Computed values

[r2SCAN] BaCa2LaPd (space group P4/mmm): interband imaginary permittivity ε″ at 0.5 eV = 51, interband imaginary permittivity ε″ at 0.75 eV = 35, interband imaginary permittivity ε″ at 1 eV = 26, interband imaginary permittivity ε″ at 1.25 eV = 20, interband imaginary permittivity ε″ at 1.5 eV = 16, interband imaginary permittivity ε″ at 2 eV = 13
[r2SCAN] PaIrPO (space group P4/nmm): ΔHf = -2.09 eV per atom